Calculated properties

CdGaBiTe in Cm, #8
functional: HISS
mean density of states in a window of roughly ±0.4 eV centred on E_F: 0.040 states/eV per atom

RhCo4 in P-6m2, #187, Fe at the Co position (site 1 of 5), 4.17% Fe substitution
functional: r2SCAN-L
mean density of states in a window of roughly ±0.4 eV centred on E_F: 0.999 states/eV per atom
spin polarisation near the Fermi level: -45.45 %
total spin magnetic moment of the cell: 44.89 μB
largest local spin magnetic moment μ_spin: 2.650 μB

Mg4Ag3Sn in R-3m, neutral Sn vacancy, 32-atom cell
functional: TM
mean density of states in a window of roughly ±0.4 eV centred on E_F: 0.309 states/eV per atom

Ca2MgGa3Al4 in P-4m2, neutral Ca vacancy, 30-atom cell
functional: DFT (PBEsol)
mean density of states in a window of roughly ±0.4 eV centred on E_F: 0.282 states/eV per atom